Within DD-PBE0 on r2SCAN+rVV10 geometries, Sr-site-substituted SrTiO$_{3}$ in the perovskite structure (1 Ba per 4 f.u.) ((001) film at +3% biaxial strain, space group Pmm2) (remark: not checked against measurements; for one orientation of the dopants; its symmetry isn't settled) is found to have a computed band gap of 3.89 eV.
A Ga atom (bonded to 4 O at 1.82 to 1.89 Å) in amorphous In-Ga-Zn oxide (In:Ga:Zn = 2:1:1) (defect-free, quenched sample 3) was studied in DFT-r2SCAN (remark: such values missed their lab check; a learned potential made the glass), where its quadrupole coupling C_Q of ⁷¹Ga equals 8.2 MHz and its field-gradient asymmetry η equals 0.64.
Within r2SCAN ΔSCF, an In atom (neighbours O at 2.10, 2.13, 2.13, 2.14 and 2.15 Å; nearest metal Zn at 2.97 Å) in amorphous In-Ga-Zn oxide (In:Ga:Zn = 2:1:2) (defect-free, quenched sample 3) (remark: not checked against measurements; a learned potential made the glass) is found to have a core-level In 3d binding-energy shift (relative to its element's mean in the defect-free film) of -0.24 eV.
gaseous WF2Cl⁺ (triplet, cation of: chlorodifluorotungsten) was studied in ωB97X-D3(BJ) (remark: a ground state's spin is unsure), where its W-F distance (center to ligand) equals 1.790 Å, its W-Cl distance equals 2.178 Å, its Cl-W-F angle equals 111 degrees and its F-W-F angle equals 137 degrees.